Simulation summary

With LDA on r²SCAN+rVV10 geometries, we obtain for a shorted capacitor of tetragonal (P4mm) PbZr0.5Ti0.5O3 (001) between Rh(001) electrodes (17 cation planes thick, ending in PbO, ordered alloy, fcc Rh strained to fit the film, single domain) (remark: the same calculation in r2SCAN+rVV10 missed its lab check; the electrode is strained by up to 6.0%; an interface reacted; includes any change in the interface's bonding) an n-type SBH difference between polarization states (away from minus toward the electrode) of -0.02 eV.
Calculations on a substrate-free Hf$_{0.5}$Zr$_{0.5}$O$_2$ film with a thickness of 6 cation layers, cut parallel to the (001) plane of the polar Pca21 crystal (polar axis c, Hf and Zr in alternate planes, 1×2 cell, with 2 × (OH⁻ added on the positive face and H⁺ added on the negative face), doped with 2 Y for Hf and 1 O vacancy per 53 Å² cell, dopants in the outermost cation layer at the polarization's negative face) with r²SCAN+rVV10 (remark: not checked against measurements) yield an average bond-vector distortion on doping, cation layer 1 counted from the P⁺ face of 0.00 Å, an average bond-vector distortion on doping, cation layer 2 counted from the P⁺ face of 0.01 Å, an average bond-vector distortion on doping, cation layer 3 counted from the P⁺ face of 0.02 Å, an average bond-vector distortion on doping, cation layer 4 counted from the P⁺ face of 0.07 Å, an average bond-vector distortion on doping, cation layer 5 counted from the P⁺ face of 0.32 Å and an average bond-vector distortion on doping, cation layer 6 counted from the P⁺ face of 0.47 Å.
With harmonic transition-state theory on rev-vdW-DF2, we obtain for the reaction Mo(C6H6)(CO)3* → Mo(cyclo[CCHCHCHCHCH])(CO)3* + H* on Mo(110) precovered with 11.4 O per nm² (1.75 nm² cell) (remark: this method missed its lab check on clean surfaces' barriers; the layer has a lower arrangement that the search missed; the layer rearranges into a higher form than its reference, and a lower one may exist; any barrier to entering the layer is left out) a decadic logarithm of the reactive sticking coefficient at 300 °C in the absence of blocking by the layer of -5.8.
Calculations on the reaction H2* → 2 H* on Si-terminated IrSi(011) (axes b < a < c) precovered with 15.3 Si per nm² (1.57 nm² cell) with rev-vdW-DF2 (remark: this method missed its lab check on clean surfaces' barriers; the surface itself rearranges; the layer is metastable) yield a reverse barrier height, E$_b$,rev, from products at infinite separation on the surface of 2.14 eV.